Simulation summary

r2SCAN+U run on Mn2CrSbO6 (space group R3) finished: density ρ = 5.55 g/cc, decomposition energy (negative if stable) = -2 meV per atom
r2SCAN run on Ta21Se4S3 (space group Cm) finished: density ρ = 13.28 g/cc, decomposition energy (negative if stable) = 53 meV per atom, cohesive energy = 7.06 eV/atom, total DOS at the Fermi energy = 0.57 per eV per atom
r2SCAN run on CuHf₂N₃ (space group No. 166) finished: density ρ = 9.94 g/cc, decomposition energy (negative if stable) = 34 meV per atom, cohesive energy = 6.59 eV/atom
r2SCAN run on KScHf3CN4 (space group R3m) finished: density ρ = 8.68 g/cc, cohesive energy = 6.65 eV/atom
r2SCAN+rVV10 run on NbPS (space group Immm) finished: density ρ = 5.32 g/cc, decomposition energy (negative if stable) = 31 meV per atom, cohesive energy = 5.46 eV/atom, total DOS at the Fermi energy = 0.48 per eV per atom [experiment: density 5.29 g/cm³ (powder)]
r2SCAN run on Y₂FeGaO₆ (space group No. 157) finished: density ρ = 5.36 g/cc, decomposition energy (negative if stable) = 29 meV per atom, cohesive energy = 6.17 eV/atom
r2SCAN+rVV10 run on SiOS₃ (space group No. 82) finished: density ρ = 2.23 g/cc, decomposition energy (negative if stable) = 102 meV per atom, cohesive energy = 4.42 eV/atom
r2SCAN+rVV10 run on LaTa₃W₃MoS₁₄ (space group No. 174) finished: density ρ = 6.51 g/cc, cohesive energy = 5.89 eV/atom